First-principles data

With vdW-DF-cx, Reuss's bound, as under hydrostatic pressure, we obtain for PbFeO4B (Pnma) a bulk modulus B_0 of 72 GPa.